amorphous SiO2 with 4.1 OH per nm², reaction O-H* + (O)2Ta(NMe2)3* → (O)3Ta(NMe2)2* + HNMe2 (later ligand exchange; following O-H* + Ta(NMe2)5 → O-Ta(NMe2)4* + HNMe2 and then O-H* + O-Ta(NMe2)4* → (O)2Ta(NMe2)3* + HNMe2; the grafted Ta is bonded to two O of the surface), 1.45 nm² cell / r2SCAN+rVV10 (remark: one patch of a glass that a learned potential made; charges from the smooth valence density) / AIM charge of the reacting O atom in the transition structure -1.50 e / AIM charge of the reacting H atom in the transition structure 0.58 e / AIM charge of the reacting Ta atom in the transition structure 2.72 e / AIM charge of the reacting N atom in the transition structure -1.29 e